Calculated properties

DFT (r2SCAN) gives Zn8Se7S (space group F-43m, no. 216) a hole Fröhlich coupling constant of 0.89 and a Frohlich parameter (electron) of 0.40.